Simulation summary

DFT (r2SCAN) run on MgZnSn2O6 in R3, #146, at 6 GPa finished: hole mass (harmonic mean over directions) = 2.005 m_e
r2SCAN+rVV10 run on SrCaZr2O6 in Cmmm, #65 finished: hole mass (harmonic mean over directions) = 1.271 m_e, shear modulus (Hill average) = 98.16 GPa, Young's modulus (Hill average) = 245.1 GPa, Poisson's ratio (Hill average) = 0.248, longitudinal speed of sound in a polycrystal = 7.657 km/s
mBJ run on Na6S5O in P31m, #157 (remark: doubtful) finished: hole mass (harmonic mean over directions) = 5.385 m_e
DFT-PBEsol run on wurtzite gallium(III) phosphide in P63mc, #186, +0.8% biaxial strain in the (10-10) plane finished: hole mass (harmonic mean over directions) = 0.237 m_e, energy relative to the unstrained cell = 1.412 meV/atom, mean in-plane stress, positive in tension = 1.427 GPa; vs experimental value: unstrained GaP (F-43m): hole mass 0.5 m_e (298 K)